First-principles data

An O atom (bonded to 1 In, 1 Ga and 2 Zn; 2.78 Å from the defect) at an O vacancy holding one H (charge -1; as H on metal; the missing O was bonded to 3 Ga; nearest metals Ga at 1.9 Å, Ga at 2.4 Å, Ga at 2.5 Å, Ga at 2.7 Å and Zn at 3.4 Å) in amorphous InGaZnO₄ generated with a cooling rate of 3 K/ps was studied in LAK on r2SCAN geometries (remark: such values missed their lab check; a learned potential made the glass; it may ionize in a larger cell; metals trap two of the electrons, and in HSE06 such forms are almost never as stable as charge +1), where its ¹⁷O quadrupolar coupling constant C_Q equals -3.66 MHz.